Computed values

| Formula | System | Functional | Remark | Net Rh growth per cycle (400 °C) [atoms/nm²] |
|---|---|---|---|---|
| thermal ALD of Rh on Rh(211) using sequential pulses of Rh(hfac)(CO)₂, O₃ and H₂ | doses: 10 Pa for 2 s then 100 Pa for 10 s then 100 Pa for 10 s, with 5 s purges, hfac: hexafluoroacetylacetonate | a mean-field microkinetic model on RPBE//rev-vdW-DF2 (worse than guessing on published processes) | this model missed its lab check; every site acts as a step edge in the model; the precursor already loosens a ligand as it lands; the model has no sink for the precursor's carbon, so any that stays limits growth; saturation is unsure, as dense layers rebuild the surface; etching; that may be false, as this functional puts deposition too far uphill; the outcome rests on a by-product's vapour pressure, which is very unsure; etching may be this functional's error | -1.0 |